PBE+D3(BJ) predicts that a free-standing 2D crystal of MnS₂ (2L, θ = 180°, S atop Mn) has a near-Fermi-level density of states (DOS, window half-width ≈ 0.2 eV) of 0.355 states/eV per atom, a spin polarisation near the Fermi level of -14.11 %, a largest atomic spin magnetic moment of 2.665 μ_B and a binding energy per unit area between the two layers of 0.352 J/m².
DFT (LDA) predicts that a sheet of VSSe (two layers, parallel, Se over S) has a near-Fermi-level density of states (DOS, window half-width ≈ 0.2 eV) of 0.846 states/eV per atom and a largest atomic spin magnetic moment of 0.016 μ_B.
LDA (VWN) gives a free-standing 2D crystal of HfSTe (parallel-stacked bilayer, Te on top of S) a near-Fermi-level density of states (DOS, window half-width ≈ 0.2 eV) of 0.241 states/eV per atom.
DFT (r2SCAN) predicts that a free-standing 2D crystal of NbSSe has a near-Fermi-level density of states (DOS, window half-width ≈ 0.2 eV) of 0.886 states/eV per atom.
DFT (PBEsol) gives a sheet of TaS2 (two layers, turned 180°, S over Ta) a near-Fermi-level density of states (DOS, window half-width ≈ 0.2 eV) of 0.745 states/eV per atom.
DFT (r2SCAN) gives a sheet of PtTe (two layers, parallel, Te over Pt) a near-Fermi-level density of states (DOS, window half-width ≈ 0.2 eV) of 0.526 states/eV per atom.
PBE+D3(BJ) predicts that a sheet of NbS2 (two layers, parallel, S over Nb) has a near-Fermi-level density of states (DOS, window half-width ≈ 0.2 eV) of 0.848 states/eV per atom and a binding energy per unit area between the two layers of 0.523 J/m².
DFT (r2SCAN) predicts that a free-standing 2D crystal of TaSTe (double layer, interlayer rotation 180°, S–S eclipsed across the interface) has a near-Fermi-level density of states (DOS, window half-width ≈ 0.2 eV) of 0.686 states/eV per atom.
DFT (LDA) predicts that a free-standing 2D crystal of PbGeSe₂Te (parallel-stacked bilayer, Se on top of Te) has a near-Fermi-level density of states (DOS, window half-width ≈ 0.2 eV) of 0.714 states/eV per atom.
DFT (r2SCAN) predicts that a free-standing 2D crystal of B₂S₂Te (double layer, interlayer rotation 180°, S–S eclipsed across the interface) has a near-Fermi-level density of states (DOS, window half-width ≈ 0.2 eV) of 0.258 states/eV per atom.
PBE+D3(BJ) gives a sheet of PtNiSe2 (two layers, turned 180°, Se over Se) a near-Fermi-level density of states (DOS, window half-width ≈ 0.2 eV) of 0.513 states/eV per atom and a binding energy per unit area between the two layers of 0.691 J/m².
rev-vdW-DF2 gives a sheet of FeBr2 (two layers, turned 180°, Br over Br) a near-Fermi-level density of states (DOS, window half-width ≈ 0.2 eV) of 0.937 states/eV per atom, a spin polarisation near the Fermi level of -100 %, a largest atomic spin magnetic moment of 3.451 μ_B and a binding energy per unit area between the two layers of 0.163 J/m².
LDA (VWN) gives a free-standing 2D crystal of Al₂GeI₂ (bilayer, parallel stacking, I over I) a near-Fermi-level density of states (DOS, window half-width ≈ 0.2 eV) of 0.218 states/eV per atom.
DFT (PBEsol) predicts that a free-standing 2D crystal of CoTe₂ (parallel-stacked bilayer, Te on top of Co) has a near-Fermi-level density of states (DOS, window half-width ≈ 0.2 eV) of 0.665 states/eV per atom.
RPBE+D3 predicts that a free-standing 2D crystal of SnTe₂ (bilayer, parallel stacking, Te over Te) (remark: doubtful) has a near-Fermi-level density of states (DOS, window half-width ≈ 0.2 eV) of 0.463 states/eV per atom.
DFT (LDA) predicts that a sheet of NbOS has a near-Fermi-level density of states (DOS, window half-width ≈ 0.2 eV) of 1.192 states/eV per atom.
PBE+D3(BJ) predicts that a free-standing 2D crystal of ZrSeTe (parallel-stacked bilayer, Se on top of Zr) has a near-Fermi-level density of states (DOS, window half-width ≈ 0.2 eV) of 0.250 states/eV per atom and a binding energy per unit area between the two layers of 0.402 J/m².
PW91 gives a free-standing 2D crystal of PtClBr (parallel-stacked bilayer, Br on top of Cl) a near-Fermi-level density of states (DOS, window half-width ≈ 0.2 eV) of 2.009 states/eV per atom.
DFT (PBEsol) gives a free-standing 2D crystal of VS₂ (2L, θ = 180°, S atop V) a near-Fermi-level density of states (DOS, window half-width ≈ 0.2 eV) of 0.667 states/eV per atom, a spin polarisation near the Fermi level of -14.09 % and a largest atomic spin magnetic moment of 0.516 μ_B.
DFT (LDA) gives a free-standing 2D crystal of TaSe₂ (2L, θ = 180°, Se atop Ta) a near-Fermi-level density of states (DOS, window half-width ≈ 0.2 eV) of 0.817 states/eV per atom.
DFT (LDA) gives a free-standing 2D crystal of BiInPBr (2L, θ = 180°, Bi atop In) (remark: doubtful) a near-Fermi-level density of states (DOS, window half-width ≈ 0.2 eV) of 0.195 states/eV per atom.
PBE+D3(BJ) predicts that a sheet of Pt2STe (two layers, parallel, S over Te) has a near-Fermi-level density of states (DOS, window half-width ≈ 0.2 eV) of 0.533 states/eV per atom and a binding energy per unit area between the two layers of 0.575 J/m².
optB88-vdW predicts that a sheet of Pt3Se4Te2 (remark: doubtful) has a near-Fermi-level density of states (DOS, window half-width ≈ 0.2 eV) of 0.242 states/eV per atom.
r2SCAN+D3(BJ) predicts that a sheet of GaCBr (two layers, parallel, Br over C) (remark: doubtful) has a near-Fermi-level density of states (DOS, window half-width ≈ 0.2 eV) of 0.125 states/eV per atom.
PBE+D3(BJ) predicts that a free-standing 2D crystal of ordered Zr₀.₅Ti₀.₅Br has a near-Fermi-level density of states (DOS, window half-width ≈ 0.2 eV) of 0.599 states/eV per atom.
DFT (LDA) gives a sheet of NbSe2 (two layers, turned 180°, Se over Nb) a near-Fermi-level density of states (DOS, window half-width ≈ 0.2 eV) of 0.884 states/eV per atom.
r2SCAN+D3(BJ) gives a sheet of IrO2 (two layers, parallel, O over O) a near-Fermi-level density of states (DOS, window half-width ≈ 0.2 eV) of 0.813 states/eV per atom and a binding energy per unit area between the two layers of 0.247 J/m².
PBE+D2 predicts that a free-standing 2D crystal of ZrCl (bilayer, parallel stacking, Cl over Cl) (remark: doubtful) has a near-Fermi-level density of states (DOS, window half-width ≈ 0.2 eV) of 0.244 states/eV per atom.
DFT (LDA) predicts that a free-standing 2D crystal of B₂CTe has a near-Fermi-level density of states (DOS, window half-width ≈ 0.2 eV) of 0.396 states/eV per atom.
DFT (LDA) gives a sheet of CrPI a near-Fermi-level density of states (DOS, window half-width ≈ 0.2 eV) of 0.745 states/eV per atom, a spin polarisation near the Fermi level of 63.03 % and a largest atomic spin magnetic moment of 1.908 μ_B.
optB88-vdW gives a free-standing 2D crystal of Tl₂PbGeTe₂ (2L, θ = 180°, Te atop Pb) a near-Fermi-level density of states (DOS, window half-width ≈ 0.2 eV) of 0.129 states/eV per atom and a binding energy per unit area between the two layers of 0.332 J/m².
DFT (PBEsol) gives a free-standing 2D crystal of HfTe₂ a near-Fermi-level density of states (DOS, window half-width ≈ 0.2 eV) of 0.294 states/eV per atom.